Computed values

r2SCAN predicts that interstitial F in α-quartz SiO$_2$ (spin magnetic moments of 0 and 1 μB in charge states +1 and 0, respectively, metastable in charge state +1) (remark: the same atoms are lower as another defect; one charge would lose its carrier to a band; such values missed their lab check) has a relaxation energy (charge 0, from the geometry of charge +1) of 5.06 eV.